DFT results

| Crystal | Space group | Method | Computed direct band gap [eV] | Computed Eg (with SOC) [eV] | Computed min. direct gap (incl. SOC) [eV] |
|---|---|---|---|---|---|
| lautite (CuAsS) | Pnma | HSE06 | 0.95 | 0.57 | 0.93 |